DFT results

Al(acac)Cl₂ adspecies on the (111) surface of Al/Sc-terminated Al₃Sc (acac: acetylacetonate) was studied in rev-vdW-DF2, where its shortest bond from adsorbate Al to surface Al equals 2.67 Å, its shortest bond from adsorbate Al to surface Sc equals 3.15 Å, its shortest bond from adsorbate O to surface Al equals 1.87 Å, its shortest bond from adsorbate O to surface Sc equals 2.15 Å, its shortest bond from adsorbate Cl to surface Sc equals 2.63 Å and its Al-C bond length within the adsorbate equals 2.08 Å.